Simulation summary

PBEsol gives Ag5Cu3 (P4/mmm) (-1.5% uniaxial strain along [110]) a wavenumber of the lowest-lying optical phonon at the Brillouin zone centre (negative if imaginary) of 49.86 cm-1.
HSE06 predicts that scandium digermanide (ScGe₂) (Cmcm) (+2% biaxial strain in the (001) plane) has a wavenumber of the lowest-lying optical phonon at the Brillouin zone centre (negative if imaginary) of 81.23 cm-1.
SevenNet-l3i5 (machine-learned potential) predicts that PbLa₂TiO₆ (P2₁/c) has a wavenumber of the lowest-lying optical phonon at the Brillouin zone centre (negative if imaginary) of -70.90 cm-1.
HSE06 predicts that ZrCoNi4 (F-43m) (at 2.5 GPa) has a wavenumber of the lowest-lying optical phonon at the Brillouin zone centre (negative if imaginary) of 128.3 cm-1.
LDA gives WAlO₄ (Cmmm) a wavenumber of the lowest-lying optical phonon at the Brillouin zone centre (negative if imaginary) of 127.9 cm-1.
r2SCAN predicts that RbK3Na4S4 (I4mm) (+5.4% shear strain between [100] and [001]) has a wavenumber of the lowest-lying optical phonon at the Brillouin zone centre (negative if imaginary) of 70.99 cm-1, a mean clamped-ion dielectric constant of 3.265 and a n_avg (long-wavelength limit, mean over directions) of 1.807.
LDA predicts that w-BN (P63mc) (+1.12% shear strain between [1-100] and [11-20]) has a wavenumber of the lowest-lying optical phonon at the Brillouin zone centre (negative if imaginary) of 477.5 cm-1.
r2SCAN predicts that HgCdC₄N₄S₄ (I-4) (+3% uniaxial strain along [100]) has a wavenumber of the lowest-lying optical phonon at the Brillouin zone centre (negative if imaginary) of 28.78 cm-1, a mean clamped-ion dielectric constant of 3.418 and a n_avg (long-wavelength limit, mean over directions) of 1.849. Measurements on unstrained HgCdC4N4S4 (I-4) find a refractive index of 1.7489 (single crystal, at 656.3 nm, along c, 293 K).
HSE06 gives L12 Fe3Pt (Pm-3m) (-1.2% biaxial strain in the (110) plane) a wavenumber of the lowest-lying optical phonon at the Brillouin zone centre (negative if imaginary) of 98.19 cm-1.
PBEsol gives Au₂AlGaS₄ (I-4) a wavenumber of the lowest-lying optical phonon at the Brillouin zone centre (negative if imaginary) of -28.63 cm-1.
r2SCAN predicts that CsRbSbF5 (Amm2) (+1.6% biaxial strain in the (100) plane, other dimensions held) has a wavenumber of the lowest-lying optical phonon at the Brillouin zone centre (negative if imaginary) of 27.98 cm-1, a mean clamped-ion dielectric constant of 2.317 and a n_avg (long-wavelength limit, mean over directions) of 1.522.
MACE-MPA-0 (machine-learned potential) gives CaOsPtSi2 (I-4m2) a wavenumber of the lowest-lying optical phonon at the Brillouin zone centre (negative if imaginary) of 110.3 cm-1.
r2SCAN gives GaAl₃AsSb₃ (P3m1) (+2.4% uniaxial strain along [0001], other dimensions held) a wavenumber of the lowest-lying optical phonon at the Brillouin zone centre (negative if imaginary) of 45.80 cm-1.
PBEsol gives GaAl₃N₃P (Cm) (+1.5% biaxial strain in the (010) plane) a wavenumber of the lowest-lying optical phonon at the Brillouin zone centre (negative if imaginary) of 134.5 cm-1.
r2SCAN predicts that Zn3RhGa2 (Immm) has a wavenumber of the lowest-lying optical phonon at the Brillouin zone centre (negative if imaginary) of 42.61 cm-1.
PBEsol predicts that In₄HgSeTe₂ (P2/m) has a wavenumber of the lowest-lying optical phonon at the Brillouin zone centre (negative if imaginary) of 28.11 cm-1.